Simulation summary

We ran PBEsol on HSE06 geometries on a defect pair of a scandium substitutional on silicon and a magnesium substitutional on silicon in 4H-carborundum (4H polytype, charge -1, spin 1, on the hexagonal site of Si and the quasi-cubic site of Si, about C1 symmetry, nucleus: C with 2 Si at 1.80 to 1.81 Å, 1 Mg at 2.09 Å and 1 Sc at 2.10 Å, with the most spin) (remark: the ground state is unsure) and found that its ¹³C isotropic hyperfine parameter a_iso is 16.2 MHz, its anisotropic ¹³C HFC A_aniso (A∥ = A_iso + 2A_aniso) is 20.2 MHz and its net spin within the atom's Voronoi cell is 0.453 electrons.

When a defect pair of substitutional beryllium and substitutional boron in cubic carbon (space group Fd-3m) (charge 0, spin 1/2, about Cs symmetry, nucleus: C with 4 C at 1.53 to 1.55 Å, 2.41 Å from the atom with the most spin, mean of 2 alike) is calculated with r²SCAN on HSE06 geometries (remark: probably depends on the cell's size; in a test radical the isotropic part was over 25% off the all-electron value), the ¹³C isotropic hyperfine parameter a_iso is 11.5 MHz and the anisotropic ¹³C HFC A_aniso (A∥ = A_iso + 2A_aniso) is 4.25 MHz.